formula, space group, theory, εs, measured
Li₂B₄O₇, I4₁cd, hybrid DFT (HSE06), 5.5, "static permittivity 9.5 (single crystal, for (110)-<001> SAW cut)"
LiFePO4, Pnma, B3LYP, 9.7, -